Simulation summary

Within ωB97M-V//r²SCAN+rVV10 with a CCSD(T) cluster correction, the reaction Ge2H6(g) + H* → GeH3* + GeH4(g) (exchange with a surface group; the molecule's Ge atom gives one of its own H atoms to the leaving group, and takes the surface's) at a surface Si atom on Si(001)-(2×1)-H surface, one C atom located just below the surface reaction site (2.36 nm² cell) (remark: not checked against measurements) is found to have a reactant adsorption energy (negative if bound) of -0.47 eV, a reaction energy after desorption of the gaseous product, relative to the separated reactants of -0.15 eV, an energy of reaction from isolated reactants to adsorbed products, before any product desorbs of -0.36 eV and a desorption energy of the gaseous product of 0.21 eV.
F interstitial defect in amorphous InGaZnO4, cooling rate = 270 K/ps (at a site where it rests at charge -1 as a fluoride ion, with F bonded to In at 2.17 Å, In at 2.17 Å, Zn at 2.27 Å, Fermi level at the conduction band minimum, against ½F2) was studied in r²SCAN (remark: a learned potential made the glass; not checked against measurements; one site in one model), where its ΔE_f (charge -1) equals -3.17 eV.
Within ωB97M-V//ωB97X-D3(BJ), the gas-phase dissociation AsEt⁺ → As + C2H5⁺ (remark: not checked against measurements) is found to have a fragmentation energy at 0 K of 1.92 eV.
the gas-phase reaction ZrF4(NHMe2) → ZrF4 + HNMe2 was studied in r²SCAN-D4//PBE0-D3(BJ) (remark: not checked against measurements), where its ΔH_diss(298 K) of the bond equals 106.2 kJ mol⁻¹.
Within PBEsol on r²SCAN+rVV10 geometries, a rutile (001) TiO2/HfO2 SL (7 and 1 cation planes in turn, stress-free, space group Pmna, the ideal rutile cell's axes a ≤ b) (remark: this method missed its lab check) is found to have a high-frequency dielectric constant along a of 6.80, a clamped-ion permittivity along the b axis of 6.80 and a high-frequency relative permittivity parallel to the c axis of 8.05.
The Ge_N defect in aluminum nitride AlN (charge 0, spin 1/2, about C1 symmetry) was studied in PBEsol on HSE06 geometries, where its sum of Al atomic spin populations equals 0.26 electrons, its sum of Ge atomic spin populations equals 0.42 electrons and its sum of N atomic spin populations equals 0.32 electrons.
An O atom (neighbours Zn at 1.95 Å (which has 4 O), Zn at 1.97 Å (4 O), In at 2.03 Å (5 O); 2.95 Å from the defect) at an O vacancy holding one H (charge -1; as H on metal; the missing O was bonded to 1 In, 1 Ga and 1 Zn; nearest metals Ga at 1.6 Å, In at 2.2 Å, Zn at 2.9 Å, In at 3.3 Å and In at 3.5 Å) in a-InGaZnO (In:Ga:Zn = 5:1:6) was studied in HSE06 ΔSCF on r²SCAN geometries (remark: not checked against measurements; a learned potential made the glass; it may ionize in a larger cell; metals trap two of the electrons, and in HSE06 such forms are almost never as stable as charge +1; without the cell's charged background, about 0.2 eV higher per unit of positive charge), where its O 1s BE shift vs. mean O BE of the defect-free film equals -0.52 eV.
sphalerite-structure AlN:Sc (50 at.% of cations) (stress-free, one quasi-random Al24Sc24N48 cell) was studied in DFT-LDA, where its a-axis length equals 4.572 Å.
Within r²SCAN, monoclinic (P21/c) Hf0.5Zr0.5O2 with La on 3.12% and Al on 3.12% of cation sites and compensating vacancies on 1.56% of O sites (stress-free, one quasi-random Hf15Zr15LaAlO63 cell) (remark: not checked against measurements) is found to have a ΔE relative to the polar Pca2_1 phase of -38.4 meV per formula unit.
the gas-phase dissociative electron attachment e⁻ + Hf(SiH3)Cl3 → Hf(SiH3)Cl2⁻ + Cl was studied in ωB97M-V//ωB97X-D3(BJ) (remark: not checked against measurements; a ground state's spin is unsure), where its thermochemical reaction threshold ΔE(0 K) equals 4.10 eV.
the gas-phase reaction BCl(NH2)2 → BCl(NH2) + NH2 was studied in a collision-limit estimate on r²SCAN-D4//PBE0-D3(BJ) (remark: not checked against measurements), where its maximum possible log10 k∞ at 200 °C, k∞ in s⁻¹ equals -37.0, its maximum possible log10 k∞ at 300 °C, k∞ in s⁻¹ equals -27.3 and its maximum possible log10 k∞ at 400 °C, k∞ in s⁻¹ equals -20.5.
In2O3 (Ia-3) doped on In sites at an atomic ratio Mo/(Mo + In) = 6.25% (1.9×10²¹ cm⁻³) (periodic array of neutral dopants, site beside 6 O, at the undoped r2SCAN lattice, site symmetry -3, no spin-orbit coupling) was studied in r²SCAN (remark: not checked against measurements; another form is close in energy, and other methods may prefer it; dopant states pin the Fermi level, so the carrier count is an estimate), where its magnetic moment per impurity atom equals 2.81 μ_B, its local magnetic moment of Mo equals 2.35 μ_B and its spin moment on the atoms adjacent to Mo equals 0.03 μ_B.
Within r²SCAN-D4//PBE0-D3(BJ), the gas-phase reaction Si(OMe)4 → Si(OMe)3 + OMe (remark: not checked against measurements) is found to have a ΔH_diss(298 K) of the bond of 480.6 kJ mol⁻¹.
gaseous NbS2 (name: niobium disulfide) was studied in ωB97M-V//ωB97X-D3(BJ), where its Nb 4d component of the MO emptied upon vertical ionization equals 67 %, its Nb 5s component of the MO emptied upon vertical ionization equals 22 %, its S 3p component of the MO emptied upon vertical ionization equals 7 % and its rms radius of the orbital vacated by ionization without geometry relaxation equals 1.5 Å.
An O atom (in C8H10O2Ru; bonded to C, and to Mo of the surface) of reacted tricarbonyl(2,3-dimethylbutadiene)ruthenium (split into C8H10O2Ru (on Mo) and CO (on Mo)) on bare Mo(110) (coverage 0.89 per nm²) was studied in r²SCAN on r²SCAN+rVV10 geometries (remark: other products may be lower), where its Bader effective charge of oxygen in the ground state equals -1.16 e, its Bader atomic charge q(O) in the core-hole final state, hole charge counted equals -0.77 e and its number of electrons gained by the adsorbate on core-hole formation from Bader analysis, which overestimates the charge transfer equals 0.86.
Cl adatom layer on RuAl(110) terminated by both Al and Ru atoms (1.01 nm² cell) was studied in rev-vdW-DF2 (remark: not checked against measurements; at best metastable in rev-vdW-DF2; a forced packing, past saturation; lies above a mixture of thinner and denser layers in rev-vdW-DF2), where its average formation energy per adsorbate at a coverage of 12.8 nm⁻², relative to gas-phase Cl2 equals -1.41 eV.
the reaction Ru(PhEt)(chd)* → Ru(cyclo[C(CHCH3)CHCHCHCHCH])(chd)* + H* on Ru(0001) precovered with 7.5 NH per nm² (1.59 nm² cell, PhEt: ethylbenzene, chd: 1,3-cyclohexadiene) was studied in optB88-vdW//rev-vdW-DF2 (remark: the same calculation in rev-vdW-DF2 missed its lab check on clean surfaces' barriers; it binds differently on the clean surface), where its change in transition-state energy from the clean surface, with both energies relative to the gas equals 1.18 eV.
An O atom (bonded to 2 In and 2 Zn; 3.20 Å from the defect) at interstitial H (charge -1; as H on metal; nearest metals Zn at 1.6 Å, Zn at 1.9 Å, Zn at 2.8 Å, Zn at 3.0 Å and In at 3.1 Å) in a-InGaZnO (In:Ga:Zn = 2:1:3) was studied in r²SCAN (remark: not checked against measurements; a learned potential made the glass; the structure isn't a minimum in HSE06; usually not the lowest form at this charge; without the cell's charged background, about 0.2 eV higher per unit of positive charge; with the core hole its sign may differ), where its O 1s binding energy shift in the initial-state approximation, relative to the O mean in the pristine film equals 0.26 eV and its initial-state O 1s core-level shift (CLS) from the same atom's binding energy in the pristine structure equals -0.04 eV.
the gas-phase dissociative ionization e⁻ + VCp2 → VCp⁺ + Cp + 2 e⁻ was studied in r²SCAN-D4//ωB97X-D3(BJ) (remark: not checked against measurements), where its thermochemical reaction threshold ΔE(0 K) equals 10.66 eV.
the gas-phase reaction [Hf(NEtMe)4]2 → 2 Hf(NEtMe)4 was studied in PBE0-D3(BJ) (remark: not checked against measurements), where its ΔH_298K of dissociation equals 47.6 kJ mol⁻¹ and its reaction entropy at 298 K and 1 bar equals 294 J/(mol K).
bond cleavage in gaseous WOF⁻ yielding WF⁻ and a neutral O atom was studied in ωB97M-V//ωB97X-D3(BJ) (remark: not checked against measurements; a ground state's spin is unsure), where its fragmentation energy at 0 K equals 8.20 eV.
the gas-phase dissociative ionization e⁻ + Si(nBu)Cl2 → SiCl2 + nBu⁺ (rearranged) + 2 e⁻ was studied in CCSD(T)//ωB97X-D3(BJ) (remark: not checked against measurements), where its thermochemical reaction threshold ΔE(0 K) equals 9.05 eV.
Within rev-vdW-DF2//r²SCAN+rVV10, the ligand transfer F* + BCl3 → Cl* + BFCl2, which hands Cl to a top Hf atom (originally bonded to 5 F and 3 O) on fluorinated (-111) surface of monoclinic HfO2 with 18.3 F atoms per nm² (1.31 nm² cell) (remark: not checked against measurements; a surface atom is also pulled from its site; the product has a lower form; the starting site has a lower form; the surface is metastable, as it has a lower form) is found to have a ΔE_r from isolated reactants to desorbed products of 0.14 eV and a product desorption energy of 0.38 eV.
Interstitial C in β-Si3N4 (space group P63/m) (charge +1, spin 1/2, about C1 symmetry, nucleus: C with 2 N at 1.36 to 1.50 Å and 1 Si at 1.82 Å, part of the defect and with the most spin) was studied in r²SCAN on HSE06 geometries (remark: in a test radical the isotropic part was over 25% off the all-electron value), where its isotropic HFCC for ¹³C equals 157 MHz and its anisotropic ¹³C HFC A_aniso (A∥ = A_iso + 2A_aniso) equals 74.8 MHz.